[DFT-r2SCAN] Sc5ZrN6 in C2/m: λ × mean-squared phonon energy from r2SCAN (SOC correction included, if any) = 661 meV², ω_log (r2SCAN, with any SOC correction) = 49.3 meV
[G0W0 from r2SCAN] A15 Nb₃Sb: G0W0 electron lifetime at 2 eV = 12.2 fs, hot-electron inelastic mean free path at 2 eV calculated with G0W0 = 6.0 nm, hot-electron inelastic mean free path at 5 eV calculated with G0W0 = 0.6 nm, G0W0 quasiparticle lifetime of holes 2 eV below the Fermi level = 5.1 fs, hot-hole inelastic mean free path λ_h at 2 eV from one-shot GW = 1.3 nm